First-principles data

| Compound | Space group | System | Functional | Result |
|---|---|---|---|---|
| MnZnS2 | P-4m2 | on the lattice of MnZnSe2 | HSE06 hybrid DFT | largest spin moment on one atom 4.366 μB |
| Al5P2As3 | Imm2 | on the lattice of Ga5P2As3 | HSE06 hybrid DFT | theoretical smallest direct gap 2.165 eV |
| A-gadolinium sesquioxide | - | -3.6% biaxial strain in the (10-10) plane, other dimensions held | r2SCAN meta-GGA | magnetic moment 2.80 μB per atom |
| TiV3Ru4 | P4/mmm, no. 123 | - | GGA-PBEsol | formation energy -0.34 eV per atom |